Simulation summary

PbS [Amm2], +1% biaxial strain in the (001) plane / GGA-PBEsol / calculated band gap 0.00 eV; vs expt.: unstrained PbS (Fm-3m): band gap 0.41 eV (direct)